DFT results

Q: What does rev-vdW-DF2 give for an ordered monolayer of the alcohol C8H18O (R-OH → RO* + H*, R = octyl, H* on a surface anion) on bare monoclinic ZrO2(-111) (2.25 molecules per nm², 1 per cell) (remark: this kind of calculation missed its lab check; such tilts were far too large)?
A: The cant angle of the chains from the surface normal is 75 degrees.

Q: What does r²SCAN+rVV10 give for a T-phase (P4mm) BaTiO3 (001) layer between two grounded Pt (001) contacts (N = 25 cation planes, BaO-terminated, fcc Pt with the film's in-plane lattice constant, sharp-interface single-domain model, plane 1 at the interface the polarization vector points away from) (remark: not checked against measurements)?
A: The mean net Bader charge on the cations of cation layer 1 is 1.50 e, the mean net Bader charge on the cations of cation layer 2 is 2.27 e, the mean net Bader charge on the cations of cation layer 3 is 1.57 e, the mean net Bader charge on the cations of cation layer 4 is 2.28 e, the mean net Bader charge on the cations of cation layer 5 is 1.56 e and the mean net Bader charge on the cations of cation layer 6 is 2.28 e.

Q: What does PBEsol ΔSCF on r²SCAN+rVV10 geometries give for an N atom (bonded to 2 C and Hf, and to Ta of the surface; N-C 1.47 Å, N-Hf 2.12 Å, N-surface Ta 2.35 Å) of intact adsorbed Hf(NMe2)4 on bare cubic TaN(100), distorted (coverage 0.65 per nm²) (remark: its lab check passed, but had no case like this; the thin slab distorts; the surface is metastable, as it has a lower form; the slab is probably too thin, so it may be 0.4 eV off; the hole is probably overscreened in this small cell)?
A: The E_B(N 1s) (E_F = 0, calibrated to one experimental line) is 399.95 eV and the N 1s binding energy shift relative to the substrate peak is 1.31 eV.

Q: What does r²SCAN + defect scattering theory give for the complex formed by fluorine at an interstitial site and a copper monovacancy in copper dialuminide in I4/mcm (in a hole beside the vacant site) (remark: not checked against measurements; another form has nearly the same energy)?
A: The isotropic average of the dilute-limit defect resistivity per at.% is 7.72 μΩ cm per at.%, the Δρ_0,a/c in the dilute limit is 8.15 μΩ cm per at.% and the Δρ_0,c per at.% in the dilute limit is 6.85 μΩ cm per at.%.

Task: estimate the r²SCAN+rVV10 on rescaled rev-vdW-DF2 geometries result for subsurface interstitial O under the Ru/Si-terminated CsCl-type RuSi(110) surface (the most weakly bound atom of an adsorbed layer of 9.6 O atoms/nm² (7 per cell), with the others left on the surface, most stable site up to 2.15 Å deep) (remark: the same calculation in rev-vdW-DF2 missed its lab check on pure metals; the layer reconstructs the surface, and other reconstructions may be lower; a whole plane shifted sideways, so it may depend on the slab's size; metastable, as a structure with another adatom moved lies lower; reference state: metastable, as a structure with another adatom moved lies lower).
Answer: energy referenced to oxygen adsorbed on the surface 0.97 eV

Task: estimate the r²SCAN result for an O atom (bonded to 1 In and 2 Zn; to 1 In and 3 Zn without the defect; 2.88 Å from the defect) at an O vacancy holding one H (charge -1; as H on metal; the missing O was bonded to 1 In and 3 Zn; nearest metals Zn at 1.7 Å, Zn at 1.9 Å, Zn at 2.0 Å, In at 2.4 Å and Zn at 3.6 Å) in amorphous In-Ga-Zn oxide (In:Ga:Zn = 1:1:4) (remark: not checked against measurements; a learned potential made the glass; it may ionize in a larger cell; metals trap two of the electrons, and in HSE06 such forms are almost never as stable as charge +1; includes a lasting rearrangement of the glass; without the cell's charged background, about 0.2 eV higher per unit of positive charge; with the core hole its sign may differ).
Answer: initial-state O 1s core-level binding energy shift relative to the O average in the defect-free film -0.40 eV and O 1s BE shift (initial state only, same atom, defective minus pristine) -0.59 eV

Q: What does r²SCAN+rVV10 give for the etch step *AlCl2 + HCl(g) → *AlCl2-Cl + H (on 1 Cl) (HCl splitting its H-Cl bond; once the site has reacted with 2 HCl) on clean (1-102) face of α-phase Al2O3 (simulation box with 1.22 nm² in-plane area)?
A: The highest occupied orbital energy of the initial slab on the absolute vacuum scale is -6.93 eV, the LUMO level of the slab before the etch step (E_vac = 0) is -2.11 eV and the Δμ_⊥ per cell (initial surface → TS, outward positive) is -0.11 e Å.

Q: What does r²SCAN+rVV10 + harmonic transition-state theory on rescaled r²SCAN geometries and vibrations give for C migration by the interstitial mechanism in Zr in P63/mmc (in the fastest direction, within the (001) plane) (remark: the same calculation in r2SCAN missed its lab check on diffusivities)?
A: The common logarithm of the diffusion constant in m² s⁻¹ at 100 °C is -36.3, the common logarithm of the diffusion constant in m² s⁻¹ at 400 °C is -22.7, the common logarithm of the diffusion constant in m² s⁻¹ at 800 °C is -16.4, the activation energy for diffusion from the Arrhenius slope at 400 °C is 2.25 eV and the log10 of the diffusion pre-exponential factor D_0 (m²/s) at 400 °C is -5.9.